First-principles data

Compound & Functional & d(ad–Rh), shortest, most stable site [Å] & Perpendicular height over the clean surface's highest atom, in the most favorable site [Å] & Bader charge q in the most favorable site [e] & Absolute Hirshfeld spin moment of the adatom at its most stable site [μ_B] & Energy of the hcp hollow relative to the fcc hollow [eV] \\
\hline
a single Hf adatom on Rh(111) & PBEsol & 2.41 & 1.84 & 1.24 & 0.00 & -0.218 \\